First-principles data

zinc-blende Si0.5Ge0.5, interstitial hydrogen atom, an ordered alloy, charge 0, spin 1/2, about C3v symmetry, nucleus: Si with 4 Ge at 2.40 to 2.42 Å, 2.41 Å from the atom with the most spin, mean of 3 alike; DD-PBE0 on HSE06 geometries (remark: this charge is never the stable one; probably depends on the cell's size; sensitive to the k-mesh; the isotropic part lacks core polarization); isotropic ²⁹Si hyperfine parameter A_iso -0.94 MHz; b(²⁹Si) (A∥ = a + 2b) -2.29 MHz
polar orthorhombic (Pca21) ZrO2 with N on 3.12% of the anion sites and H on 3.12% of the anion sites, fully relaxed Zr32O60N2H2 supercell; PBEsol (remark: not checked against measurements); unit-cell parameter a 5.250 Å; cell parameter b 5.051 Å; cell parameter c 5.085 Å
PSG with a 1:8 P:Si atomic ratio (modeled as Si32P4O74), reaction P-O + HCl → P-Cl + H-O of one molecule with one P-O bond, one scissile bond of 1.6 Å selected for a low-lying transition state, with 4 O around the target P and 2 P around the leaving O, whose other bond is at 133° to it; PBE0-D3(BJ) on r2SCAN+rVV10 geometries (remark: barely checked against measurements; the glass is a bond-switching model; other bonds change too; probably about 0.2 eV too low, to judge by coupled cluster on molecules; the highest of 2 saddles; a higher saddle may lie on the way); barrier height ΔE‡ relative to the infinitely separated molecule and glass 1.30 eV; reaction barrier measured from the molecule's most stable state beside the bond 1.55 eV
h-BN-like AlN with 16.7% Y substitution on the cation sublattice, layers constrained to be planar, cell and ions relaxed to zero stress, single Al40Y8N48 SQS cell; r2SCAN+rVV10; effective coordination number (ECN) of Al 4.3; average first-shell bond length of Al 1.958 Å; effective coordination number (ECN) of Y 4.8; average first-shell bond length of Y 2.215 Å; effective coordination number (ECN) of N 4.1; average first-shell bond length of N 1.979 Å
[Hf(HO2)(OH)3(H2O)2]⁰(aq), distorted pentagonal bipyramidal, singlet, ligand bound by 1 O and 1 OH, protonated at coordinated O; ligand, in any protonation state: peroxide; B3LYP-D4/C-PCM with no outer waters; bond length r(O-H) at the H bearing the most positive charge 0.971 Å; ZPE 268.5 kJ/mol; number of atoms directly bonded to the hafnium atom 7
amorphous In-Zn oxide (In:Zn = 1:5), O atom (bonded to 1 In and 3 Zn; 3.99 Å from the defect) at interstitial H (charge -1; as a hydroxyl; nearest metals Zn at 2.4 Å, Zn at 2.5 Å, Zn at 2.5 Å, Zn at 2.6 Å and Zn at 2.7 Å); r2SCAN (remark: such values missed their lab check; a learned potential made the glass; metals trap two of the electrons, and in HSE06 such forms are almost never as stable as charge +1; includes a lasting rearrangement of the glass); C_Q(¹⁷O) 1.92 MHz; electric field gradient asymmetry parameter 0.75
hydroxylated MgO(111), with 13.1 bridging OH per nm², surface O atom (bonded to H and 3 Mg, and to Mg of the adsorbate; 0.1 Å above the adsorbate-free surface's top heavy atom; one of 2 alike) beside the adsorbed product of the step O-H* + MgCp2 → O-Mg(C5H5)* + CpH, coverage 1.09 per nm²; PBEsol ΔSCF on r2SCAN+rVV10 geometries (remark: its lab check passed, but had no case like this; the product may have lower forms); O 1s core-electron binding energy (CEBE) from the adsorbate-free substrate's vacuum level on a scale anchored to one measured line 534.60 eV; O 1s binding energy shift relative to the substrate peak 2.23 eV
gas-phase ligand exchange MoH2Cp2 + SiH2Cl2 → MoHCp2Cl + SiH3Cl; transition-state theory with Eckart tunneling on ωB97M-V//ωB97X-D3(BJ) (remark: not checked against measurements); common logarithm of the limiting high-pressure reaction probability per collision at 100 °C -23.4; common logarithm of the limiting high-pressure reaction probability per collision at 200 °C -19.6; common logarithm of the limiting high-pressure reaction probability per collision at 300 °C -17.0; common logarithm of the limiting high-pressure reaction probability per collision at 400 °C -15.2
unsupported 5-cation-layer HfO2 (111) slab cleaved from the monoclinic P21/c phase, 1 O per face in a 49 Å² surface unit cell, each replaced with 2 F; r2SCAN+rVV10 (remark: not checked against measurements); average bond length d_avg of F at the surface (cation coordination number 1) 1.92 Å; mean net atomic charge from Bader analysis for surface fluorine bound to 1 cation -0.70 e; average bond length d_avg of surface F coordinated to 2 metal atoms 2.13 Å; avg. Bader charge of surface F (CN = 2) -0.76 e; average bond length d_avg of surface O coordinated to 2 metal atoms 1.99 Å; avg. Bader charge of surface O (CN = 2) -1.24 e
the reaction star-C4* → CCC* + C* on Ni-terminated δ-Ni2Si(100) (axes b < a < c), star-C4: three bare carbon atoms around a fourth; harmonic transition-state theory on RPBE//rev-vdW-DF2 (remark: the surface itself rearranges); 200 °C forward rate constant, log10(k/s⁻¹) 4.7; 300 °C forward rate constant, log10(k/s⁻¹) 6.2; 400 °C forward rate constant, log10(k/s⁻¹) 7.3
amorphous In-Ga-Zn oxide (In:Ga:Zn = 10:1:1), O atom (bonded to 2 In and 2 Zn at 1.98 to 2.14 Å), defect-free, quenched sample 4; r2SCAN (remark: such values missed their lab check; a learned potential made the glass); C_Q(¹⁷O) -1.79 MHz; electric field gradient asymmetry parameter 0.70
substitutional Ru on the W site in amorphous W36Si14N50, avg. over sites; RPBE on r2SCAN geometries (remark: not checked against measurements; a learned potential made the glass; the glass settled further at some sites); substitutional formation energy referenced to bulk Ru and bulk W 0.04 eV